{"formula": "cubic nickel", "sg": "Fm-3m", "case": "diffusion of Ni-site Co via Ni vacancies, path: the lowest for long-range travel", "xc": "RPBE", "remark": "a rival form or path lies close; this method missed its lab check", "migration volume ΔVm = ∂Em/∂P [Å³]": 2.0, "strain derivative of the migration barrier for biaxial strain in the (111) plane (tensile positive), minimum over orientations [meV/%]": -34, "rate of change of the diffusion barrier with equibiaxial tensile strain in the (111) plane, highest value over orientations [meV/%]": -29, "lowest (signed) strain coefficient of the migration energy among orientations, under uniaxial tension along [100] [meV/%]": -76, "maximum strain derivative of the migration barrier over orientations, uniaxial stress along [100] (tensile strain positive) [meV/%]": 28}
{"formula": "hexagonal close-packed titanium", "case": "He_i migration, path: the lowest for long-range travel", "xc": "RPBE", "remark": "a rival form or path lies close; the same calculation in PBEsol missed its lab check", "migration volume ΔVm = ∂Em/∂P [Å³]": 0.5, "strain derivative of the migration barrier for biaxial strain in the (001) plane (tensile positive) [meV/%]": -14, "lowest (signed) strain coefficient of the migration energy among orientations, under uniaxial tension along [100] [meV/%]": -8, "maximum strain derivative of the migration barrier over orientations, uniaxial stress along [100] (tensile strain positive) [meV/%]": 4}
{"formula": "bcc tantalum metal", "case": "He_i migration, path: the lowest for long-range travel", "xc": "GGA-PBEsol", "remark": "this method missed its lab check", "migration volume ΔVm = ∂Em/∂P [Å³]": 0.4, "strain derivative of the migration barrier for biaxial strain in the (110) plane (tensile positive), minimum over orientations [meV/%]": -18, "rate of change of the diffusion barrier with equibiaxial tensile strain in the (110) plane, highest value over orientations [meV/%]": 9, "strain derivative of the migration barrier for uniaxial stress along [100] (tensile strain positive) [meV/%]": -1}
{"formula": "B3 aluminum arsenide", "case": "B_i migration, path: the lowest for long-range travel, charge -1", "xc": "GGA-PBEsol", "remark": "a rival form or path lies close; not checked against measurements", "migration volume ΔVm = ∂Em/∂P [Å³]": -6.7, "strain derivative of the migration barrier for biaxial strain in the (001) plane (tensile positive), minimum over orientations [meV/%]": -31, "rate of change of the diffusion barrier with equibiaxial tensile strain in the (001) plane, highest value over orientations [meV/%]": 96, "lowest (signed) strain coefficient of the migration energy among orientations, under uniaxial tension along [110] [meV/%]": -113, "maximum strain derivative of the migration barrier over orientations, uniaxial stress along [110] (tensile strain positive) [meV/%]": 82}
{"formula": "theta-Al2O3", "sg": "C2/m", "case": "C migration by the vacancy mechanism, path: the lowest for long-range travel along one line, on O's site, paired with a vacancy of O, charge -2", "xc": "HSE", "remark": "a rival form or path lies close; not checked against measurements", "migration volume ΔVm = ∂Em/∂P [Å³]": -3.5, "strain derivative of the migration barrier for biaxial strain in the (001) plane (tensile positive) [meV/%]": 252, "strain derivative of the migration barrier for uniaxial stress along [100] (tensile strain positive) [meV/%]": 198}
{"formula": "cubic Sc2O3", "sg": "Ia-3", "case": "In migration by the vacancy mechanism, path: the lowest for long-range travel, on Sc's site, paired with a vacancy of Sc, charge -3", "xc": "GGA-PBEsol", "remark": "a rival form or path lies close; not checked against measurements", "migration volume ΔVm = ∂Em/∂P [Å³]": -0.2, "strain derivative of the migration barrier for biaxial strain in the (001) plane (tensile positive), minimum over orientations [meV/%]": -64, "rate of change of the diffusion barrier with equibiaxial tensile strain in the (001) plane, highest value over orientations [meV/%]": 75, "lowest (signed) strain coefficient of the migration energy among orientations, under uniaxial tension along [110] [meV/%]": -55, "maximum strain derivative of the migration barrier over orientations, uniaxial stress along [110] (tensile strain positive) [meV/%]": 93}
{"formula": "wurtzite zinc(II) oxide", "sg": "P6_3mc", "case": "Br_i migration, path: the lowest for long-range travel, charge -1", "xc": "GGA-PBEsol", "remark": "a rival form or path lies close; not checked against measurements", "migration volume ΔVm = ∂Em/∂P [Å³]": -5.8, "strain derivative of the migration barrier for biaxial strain in the (001) plane (tensile positive) [meV/%]": -27, "lowest (signed) strain coefficient of the migration energy among orientations, under uniaxial tension along [100] [meV/%]": -23, "maximum strain derivative of the migration barrier over orientations, uniaxial stress along [100] (tensile strain positive) [meV/%]": 23}
{"formula": "cubic calcium fluoride", "sg": "Fm-3m", "case": "diffusion of Ca-site Ni via Ca vacancies, path: the lowest for long-range travel, charge -2", "xc": "GGA-PBEsol", "remark": "a rival form or path lies close; not checked against measurements", "migration volume ΔVm = ∂Em/∂P [Å³]": 11.5}
{"formula": "zinc-blende indium(III) phosphide", "sg": "F-43m", "case": "Pd_i migration, path: the lowest for long-range travel, charge 0", "xc": "r²SCAN", "remark": "this method missed its lab check", "migration volume ΔVm = ∂Em/∂P [Å³]": 0.5, "strain derivative of the migration barrier for biaxial strain in the (001) plane (tensile positive), minimum over orientations [meV/%]": -4, "rate of change of the diffusion barrier with equibiaxial tensile strain in the (001) plane, highest value over orientations [meV/%]": -1, "lowest (signed) strain coefficient of the migration energy among orientations, under uniaxial tension along [110] [meV/%]": -22, "maximum strain derivative of the migration barrier over orientations, uniaxial stress along [110] (tensile strain positive) [meV/%]": 18}
{"formula": "C-type yttria", "case": "Be_i migration, path: the lowest for long-range travel, charge +2", "xc": "GGA-PBEsol", "remark": "a rival form or path lies close; not checked against measurements", "migration volume ΔVm = ∂Em/∂P [Å³]": -5.9, "strain derivative of the migration barrier for biaxial strain in the (001) plane (tensile positive), minimum over orientations [meV/%]": -25, "rate of change of the diffusion barrier with equibiaxial tensile strain in the (001) plane, highest value over orientations [meV/%]": 106, "lowest (signed) strain coefficient of the migration energy among orientations, under uniaxial tension along [110] [meV/%]": -18, "maximum strain derivative of the migration barrier over orientations, uniaxial stress along [110] (tensile strain positive) [meV/%]": 93}